Computed values

Calculations on a P-3m1 TiS2(0001)/P-4m2 AlInP2(100) [zincblende (110)] junction with r²SCAN+rVV10 with HSE06 band edges yield a valence offset (film less substrate) of 1.05 eV and a conduction offset (film less substrate) of -0.52 eV. Calculations on Pnma Co2Si(001)/I4/mmm Cs2HgO2(110) with r²SCAN+rVV10 yield a shortest distance across of 1.65 Å and an interface dipole of 3.10 eV. Calculations on P-4m2 AlGaAs2(001) [zincblende (100)]/I4_1/amd In2S3(001) with r²SCAN+rVV10 yield a work of separation of 0.83 J/m², a shortest distance across of 2.46 Å and an interface dipole of 0.09 eV. Calculations on GaN(10-10) with an Al overlayer with r²SCAN with HSE06 band edges (remark: this method failed its lab check) yield an electron barrier of 0.59 eV and a hole barrier of 2.56 eV. Experimentally, Al on GaN has a Schottky barrier for electrons of 0.8 eV (n-type, chemically cleaned, air-exposed, SXPS) and a Schottky barrier for holes of 2.5 eV (p-type, chemically cleaned, air-exposed, SXPS).